{"compound": "InCuAl2O4", "space_group": "No. 187", "method": "DFT-r2SCAN", "formation energy [eV per atom]": -2.38}
{"compound": "Mo3Si5Ge", "space_group": "No. 5", "method": "HSE12", "mean electron effective mass [electron masses]": 0.42}
{"compound": "SnGeSi2O8", "space_group": "No. 143", "method": "HSE06@PBE", "theoretical smallest direct gap [eV]": 5.407}
{"compound": "Nb2Pt2GeSi", "space_group": "No. 26", "system": "lattice fixed to that of Nb2Ni2GeSi", "method": "DFT-r2SCAN", "density of states within about 0.4 eV of the Fermi level [states/eV per atom]": 0.475}
{"compound": "ZrTaNbSb", "space_group": "No. 139", "method": "r²SCAN+D3(BJ)-ATM", "density of states within about 0.2 eV of the Fermi level [states/eV per atom]": 0.633}
{"compound": "TaIr2Al5", "space_group": "No. 139", "method": "DFT-r2SCAN", "density of states within about 0.2 eV of the Fermi level [states/eV per atom]": 0.130, "shear modulus (Hill average) [GPa]": 110.7, "Young's modulus (Hill average) [GPa]": 274.2, "elastic constant C11 [GPa]": 324.2, "elastic constant C12 [GPa]": 113.0, "elastic constant C13 [GPa]": 109.8}
{"compound": "Cd5ZnS2Te4", "space_group": "No. 8", "method": "Stillinger-Weber (force field)", "volume [Å³ per atom]": 29.7}
{"compound": "fcc Ir", "system": "+3% biaxial (110) strain at constant perpendicular cell length", "method": "MN12-SX", "density of states within about 0.2 eV of the Fermi level [states/eV per atom]": 0.662, "mean Fermi velocity [10⁵ m/s]": 10.12}
{"compound": "PbAg2GeO4", "space_group": "I222", "system": "at 12 GPa", "method": "mTASK", "hole mass (harmonic mean over directions) [m_e]": 0.845}
{"compound": "Sc4FeAl3", "space_group": "No. 123", "system": "biaxially strained by +2.4% in the (001) plane", "method": "PET-OMat-S (machine-learned potential)", "energy relative to the unstrained cell [meV/atom]": 5.391, "mean in-plane stress, positive in tension [GPa]": 1.779}
{"compound": "Hf3Co6B3Si2Ge", "space_group": "No. 42", "system": "-2.25% biaxial (001) strain at constant perpendicular cell length", "method": "LDA+SOC", "theoretical band gap [eV]": 0.00}
{"compound": "HfFeBC", "space_group": "No. 129", "method": "DFT-PBEsol", "remark": "not the ground state", "density of states within about 0.2 eV of the Fermi level [states/eV per atom]": 0.327, "spin polarisation near the Fermi level [%]": -41.23, "largest spin moment on one atom [μB]": 1.375, "magnetocrystalline anisotropy (positive for an easy axis) [meV/atom]": 0.046, "magnetocrystalline anisotropy per volume (positive for an easy axis) [MJ/m³]": 0.722, "orbital moment of the most magnetic element [μB]": 0.045}